First-principles data

formula	symmetry	case	method	remark	result
amorphous Si₃N₄ film surface with NH₂ and NH site densities of 4.3 and 4.3 nm⁻², respectively	-	reaction N-[C4H8O]* + Hf(OtBu)4 → N-Hf(OtBu)3* + [C4H8O]OtBu* (Hf(OtBu)4 = tetrakis(tert-butoxo)hafnium) at a full inhibitor layer of butanal (bound by butanal → C4H8O*; 0.9 per nm²), cell footprint 1.16 nm²	ωB97M-V//r2SCAN+rVV10	not checked against measurements; a higher saddle may lie on the way; an unconfirmed saddle; its edge-sharing tetrahedra may be unusually reactive; one patch of a glass that a learned potential made; the slab has a lower form	apparent activation energy relative to the separated reactants 1.04 eV
2H-WS2	P63/mmc	interstitial B	r2SCAN+rVV10 with HSE06 band edges	a lower state may be missing; a further charge may be stable	highest stable charge q 1 e; minimum stable charge q_min -1 e
the aqueous cleavage of the Ge-Ge bond of Ge(GeH3)(OH)2-GeH3 (a cluster model of germanium) by acid hydrolysis with H3O⁺	-	3 further explicit waters, etchant at 1 mol/L, direct path with no adduct	r2SCAN-D4/SMD//B3LYP-D4	this method missed its lab check; the change with temperature is unreliable; probably too high, as the hydronium must stay beside the bond; ωB97M-V's barriers for Ge and SiGe are far above those from measured etch rates	base-10 logarithm of the per-bond Eyring rate in s⁻¹ at 80 °C and an etchant concentration of 1 mol L⁻¹ -13.5; base-10 logarithm of the per-bond Eyring rate in s⁻¹ at 160 °C and an etchant concentration of 1 mol L⁻¹ -10.6
RP-structured Sr₃Ti₂O₇	-	film with +1% equibiaxial strain in the (001) plane, I4/mmm symmetry, Ruddlesden-Popper prototype cell axes, a ≤ b	r2SCAN+rVV10	this method missed its lab check; functionals disagree on whether it's polar; r2SCAN+rVV10 missed a lab check of how strain shifts anatase's soft mode	a-axis soft-mode frequency 42 cm^-1; frequency of the b-polarised soft phonon 42 cm^-1; wavenumber of the soft transverse optical phonon polarised along c 199 cm^-1; soft-mode fraction of the ionic dielectric tensor component ε_ion,aa 0.53; relative weight of the soft mode in the phonon part of the permittivity (E ∥ b) 0.53; soft-mode fraction of the ionic dielectric constant along c 0.29
SiH2(NHtBu)2 adsorbed on bare Si(100), with buckled dimers (p(2×2))	-	coverage 0.42 per nm², reacted: split into SiC8H21N2 (on Si) and H (on Si), 1 Si-H bond opened	rev-vdW-DF2//r2SCAN+rVV10	the same calculation in r2SCAN+rVV10 missed its lab check; other products may be lower	adsorption energy with surface reaction, referenced to the gas-phase molecule (exothermic negative) -3.10 eV
(101)-oriented α-cristobalite SiO₂ with a single-silanol surface concentration of 4.9 × 10¹⁴ cm⁻²	-	C atom (in a molecule with no bond to the surface; bonded to N and 2 C; C-N 1.37 Å, C-C 1.40 to 1.41 Å) of intact adsorbed benzotriazole, adsorbate coverage of 0.61 per nm²	PBEsol ΔSCF on r2SCAN+rVV10 geometries	not checked against measurements	core-level C 1s binding-energy shift (relative to C bonded to N and 2 C in gaseous benzotriazole, 1.38, 1.40 and 1.41 Å from its heavy neighbours) 0.14 eV
gaseous Ru(CO)4(SMe2)	-	name: tetracarbonyl(dimethyl sulfide)ruthenium	r2SCAN-D4//ωB97X-D3(BJ)	not checked against measurements	VIE 7.80 eV; IP_ad 6.94 eV; adiabatic electron affinity (anion is a weakly bound complex of fragments) 1.20 eV; vertical detachment energy (VDE) of the anion as a loosely bound fragment complex 3.06 eV
4H-silicon carbide	-	carbon self-interstitial neighboring a silicon antisite on the carbon site, 4H polytype, charge 0, C1 symmetry, local vibrational mode: the highest of 3, mainly a stretch of C-C	r²SCAN	-	harmonic vibrational frequency 1265 cm^-1; ω_harm (¹²C → ¹³C at the defect's C) 1235 cm^-1; harmonic vibrational frequency with carbon-13 substituted for carbon-12 at a neighboring site 1.48 Å from the defect's carbon atom 1250 cm^-1
bcc Mo Σ3 (111)[11̄0] symmetric tilt GB with Ti at the boundary	-	GB solute coverage = 1.45 atoms nm⁻²	PBEsol	the same calculation in r2SCAN missed its lab check; the solute's site lies off the boundary plane	min. E_seg, E(most stable segregation site) − E(most stable site in bulk Mo) 0.18 eV
CH3C(O)2CHC(CH3)O adsorbed on Ru(10-11)	-	-	optB88-vdW//rev-vdW-DF2	the same calculation in rev-vdW-DF2 missed its lab check	formation energy relative to CH₄(g), H₂O(g) and H₂(g) 3.14 eV
germanium	-	gold at an interstitial site	DD-RSH-CAM	-	nearest-neighbor Au-Ge distance (charge state +1) 2.52 Å
Bi at the Σ9 symmetric tilt grain boundary with [11̄0] tilt axis and (221) habit plane in fcc Au	-	area per solute atom of 0.77 nm²	r²SCAN	not checked against measurements	energy change on moving the solute from a substitutional site in bulk Au to the free-surface site where cleavage leaves it -1.14 eV